optB88-vdW//rev-vdW-DF2 predicts that CCHCHCHC(C)CHC on O/Ru(0001) at an O precoverage of 3.9 atoms/nm² (1.02 nm² cell) (remark: the same calculation in rev-vdW-DF2 missed its lab check on clean surfaces) has a formation energy (against CH4(g) and H2(g)) of 8.45 eV and a change in adsorption energy from the clean surface (positive if weaker) of 0.91 eV.

r²SCAN+rVV10//rev-vdW-DF2 gives CH3C(CH)CH2(ads) on Cu(111) (remark: the same calculation in rev-vdW-DF2 missed its lab check) a formation energy (against CH4(g) and H2(g)) of 4.30 eV.

r²SCAN+rVV10//rev-vdW-DF2 predicts that adsorbed MoO(H2O)N on β-phase Mo2N(001) with a mixed Mo–N termination (remark: the same calculation in rev-vdW-DF2 missed its lab check) has a formation energy (against Mo(s), NH3(g), H2O(g) and H2(g)) of -1.39 eV.

HSE06 gives oxygen interstitial (O_i) in a-In-Ga-Zn-O with In:Ga:Zn = 1:1:2 (at a site where it rests at charge 0 as a peroxide ion, with O bonded to Ga at 1.93 Å, In at 2.19 Å, and O bonded to In at 2.07 Å, Zn at 2.20 Å, Fermi level at the conduction band minimum, against ½O2) (remark: a learned potential made the glass; not checked against measurements, and a related check on crystals missed; a single hole may be bound too weakly; one site in one model) a formation energy (charge -1) of 0.46 eV.

RPBE//rev-vdW-DF2 gives Mo(C2H5)Cl3(ads) on Mo(110) (remark: the same calculation in rev-vdW-DF2 missed its lab check; a bond is so stretched that an adsorbate may be little more than its pieces) a formation energy (against Mo(s), CH4(g), HCl(g) and H2(g)) of -1.47 eV.

r²SCAN+rVV10//rev-vdW-DF2 predicts that Ti(CH3NCH2)(N(CH3)2) adsorbed on Si/Ti-terminated C54-TiSi2(131) (axes a < b < c) (remark: the same calculation in rev-vdW-DF2 missed its lab check) has a formation energy (against Ti(s), CH4(g), NH3(g) and H2(g)) of 0.55 eV.

HSE06 predicts that one added water molecule (whole or as two hydroxyls) in amorphous In-Ga oxide (In:Ga = 1:5) (at a site beside a void where it rests at charge 0 as two hydroxyls, with O bonded to Ga at 1.88 Å, Ga at 1.90 Å, and O bonded to Ga at 1.96 Å, Ga at 2.10 Å, Fermi level at the conduction band minimum, against water vapour) (remark: a learned potential made the glass; not checked against measurements, and a related check on crystals missed; without dispersion; one site in one model) has a formation energy (charge 0) of -0.92 eV.

HISS predicts that interstitial molecular O2 in low-density amorphous InGaZnO4 (ρ = 4.75 g/cm³) (at a site beside a void where it rests at charge 0 as a triplet O2 molecule, with O bonded to no metal, and O bonded to no metal, Fermi level at the conduction band minimum, against O2 gas) (remark: a learned potential made the glass; not checked against measurements, and a related check on crystals missed; without dispersion; one site in one model) has a formation energy (charge 0) of -0.03 eV, a formation energy (charge -1) of -0.46 eV and a formation energy (charge -2) of -0.61 eV.

RPBE//rev-vdW-DF2 gives SiH2N(C(CH3)(NCH(CH3)2))(CH(CH3)2) adsorbed on Si-terminated CoSi2(111) (remark: the same calculation in rev-vdW-DF2 missed its lab check) a formation energy (against CH4(g), NH3(g), SiH4(g) and H2(g)) of 7.95 eV.

RPBE//rev-vdW-DF2 predicts that IrO(acac) adsorbed on the Ir(211) surface (acac: acetylacetonate) (remark: the same calculation in rev-vdW-DF2 missed its lab check) has a formation energy (against Ir(s), CH4(g), H2O(g) and H2(g)) of 6.65 eV.

HISS predicts that the F_O defect in a-In-Ga-O (In/Ga = 3/1) (at an O site originally bonded to Ga at 1.93 Å, Ga at 1.93 Å, In at 2.13 Å, Fermi level at the conduction band minimum, against ½F2 and ½O2) (remark: a learned potential made the glass; not checked against measurements; one site in one model) has a formation energy (charge +1) of -1.05 eV and a formation energy (charge -1) of 2.32 eV.

RPBE//rev-vdW-DF2 predicts that SiHCH3(ads) on Co(0001) (remark: the same calculation in rev-vdW-DF2 missed its lab check) has a formation energy (against CH4(g), SiH4(g) and H2(g)) of -0.48 eV.

r²SCAN+rVV10//rev-vdW-DF2 gives Ti(N(CH3)2)3Cp adsorbed on Al-terminated γ-TiAl(110) (remark: the same calculation in rev-vdW-DF2 missed its lab check; the slab's lower magnetic state isn't used) a formation energy (against Ti(N(CH3)2)3Cp(g)) of -1.14 eV and a formation energy (against Ti(s), CH4(g), NH3(g) and H2(g)) of 9.52 eV.

HSE06 predicts that the fluorine-on-oxygen substitutional defect in amorphous indium-gallium-zinc oxide (In:Ga:Zn molar ratio of 2:1:3) (at an O site originally bonded to Zn at 1.88 Å, Zn at 1.92 Å, In at 2.04 Å, Fermi level at the conduction band minimum, against ½F2 and ½O2) (remark: a learned potential made the glass; not checked against measurements; one site in one model) has a formation energy (charge +1) of -1.08 eV and a formation energy (charge -1) of 0.40 eV.

RPBE//rev-vdW-DF2 gives Rh(C2H5)Cl2 on Al/Rh-terminated RhAl(110) (remark: the same calculation in rev-vdW-DF2 missed its lab check) a formation energy (against Rh(s), CH4(g), HCl(g) and H2(g)) of 1.00 eV.

HISS predicts that an N vacancy near the interface of Si3N4 on the polar faces of Al0.25Ga0.75N (3.7 Å into the amorphous Si3N4 from interface 2, the N face, (000-1), of Al0.25Ga0.75N against Si3N4, at a site bonded to 3 Si, Fermi level at the VBM of Al0.25Ga0.75N, against N2 molecules) (remark: one site in one model; includes a wider rearrangement of the stack; the defect moves or rebonds away from this site; not converged with the cell's size; not checked against measurements) has a formation energy (charge +3) of -4.77 eV.

r²SCAN+rVV10//rev-vdW-DF2 predicts that CH3CH(CH3)NCCHNC(CH)CH3 on Al/Co-terminated CoAl(110) (remark: the same calculation in rev-vdW-DF2 missed its lab check; the program warned about an electronic state; the slab's lower magnetic state isn't used) has a formation energy (against CH4(g), NH3(g) and H2(g)) of 7.29 eV.

r²SCAN+rVV10//rev-vdW-DF2 gives Mo(CH3NCH2)(N(CH3)2) adsorbed on Si-terminated hexagonal MoSi2(10-11) (remark: the same calculation in rev-vdW-DF2 missed its lab check) a formation energy (against Mo(s), CH4(g), NH3(g) and H2(g)) of 3.26 eV.

HSE06 predicts that oxygen interstitial (O_i) in amorphous In2O3 (at a site where it rests at charge 0 as a peroxide ion, with O bonded to In at 2.23 Å, In at 2.31 Å, In at 2.49 Å, and O bonded to In at 2.16 Å, In at 2.43 Å, Fermi level at the conduction band minimum, against ½O2) (remark: a learned potential made the glass; not checked against measurements, and a related check on crystals missed; one site in one model) has a formation energy (charge 0) of 1.12 eV and a formation energy (charge -2) of 0.26 eV.

r²SCAN gives one added water molecule (whole or as two hydroxyls) in amorphous In-Ga oxide (In:Ga = 1:2) (at a site beside a void where it rests at charge 0 as two hydroxyls, with O bonded to Ga at 1.85 Å, Ga at 1.87 Å, and O bonded to In at 2.18 Å, In at 2.22 Å, Ga at 2.25 Å, Fermi level at the conduction band minimum, against water vapour) (remark: a learned potential made the glass; not checked against measurements, and a related check on crystals missed; without dispersion; one site in one model) a formation energy (charge 0) of -0.58 eV.

r²SCAN+rVV10//rev-vdW-DF2 gives RuCl(CO) adsorbed on Ru/Si-terminated CsCl-type RuSi(110) (remark: the same calculation in rev-vdW-DF2 missed its lab check) a formation energy (against Ru(s), CH4(g), H2O(g), HCl(g) and H2(g)) of 1.03 eV.

optB88-vdW//rev-vdW-DF2 predicts that SiFI adsorbed on Si-terminated NbSi2(10-12) (remark: the same calculation in rev-vdW-DF2 missed its lab check; some starts fell apart, so it may be short-lived) has a formation energy (against HF(g), SiH4(g), HI(g) and H2(g)) of -2.60 eV.

HISS predicts that O vacancy in the vicinity of the a-InGaZn4O7/a-HfO2 interface (0.2 Å into the amorphous HfO2 from interface 1, at a site bonded to 2 Hf + 1 Zn, Fermi level at the VBM of amorphous InGaZn4O7, against O2 molecules) (remark: one site in one model; includes a wider rearrangement of the stack; not converged with the cell's size; not checked against measurements) has a formation energy (charge +1) of 1.81 eV.

r²SCAN+rVV10//rev-vdW-DF2 predicts that Co(CO)3 on Co/Si-terminated CoSi(100) (remark: the same calculation in rev-vdW-DF2 missed its lab check; some starts fell apart, so it may be short-lived; the slab's lower magnetic state isn't used) has a formation energy (against Co(s), CH4(g), H2O(g) and H2(g)) of 4.36 eV.